{"formula": "VTaC2", "sg": "C2/m", "case": "(1 0 0) face, film thickness 12.9 Å", "xc": "vdW-DF", "remark": "doubtful: it includes the strain energy of another functional's geometry", "surface energy [J/m²]": 1.35}
{"formula": "Nb2Cr3Mo", "sg": "R-3m", "xc": "r²SCAN", "volume [Å³ per atom]": 14.6}
{"formula": "Ti4MoRu3", "sg": "P4/mmm", "case": "point defect Ru_{Ti}^{0} (next to 4 Mo and 4 Ru), 32-atom supercell", "xc": "r²SCAN", "density of states within about 0.4 eV of the Fermi level [states/eV per atom]": 0.477}
{"formula": "CdHg2Te3", "sg": "Pm", "xc": "r²SCAN", "theoretical gap between filled and empty levels [eV]": 0.000}
{"formula": "Hf2FeSi2", "sg": "C2/m", "case": "point defect Al_{Si} (next to 1 Fe, 7 Hf and 1 Si), 1 out of 12", "xc": "r²SCAN", "density of states within about 0.4 eV of the Fermi level [states/eV per atom]": 0.491}
{"formula": "YTiCu6", "sg": "Pmm2", "xc": "r²SCAN", "volume [Å³ per atom]": 14.4}
{"formula": "Be3ZnS3Se", "sg": "R3m", "case": "point defect Te_{Se}, 1 out of 4", "xc": "HSE", "theoretical widest gap near the Fermi level [eV]": 1.857, "theoretical gap between filled and empty levels [eV]": 1.857}
{"formula": "Pt4Pd3Al", "sg": "C2/m", "case": "point defect In_{Al}, 1 out of 4", "xc": "r²SCAN", "lattice constant a [Å]": 5.553, "lattice constant b [Å]": 5.553, "lattice constant c [Å]": 8.272, "mean distance from the doped site to its 12 nearest neighbours [Å]": 2.788, "change in volume per atom [%]": 1.283}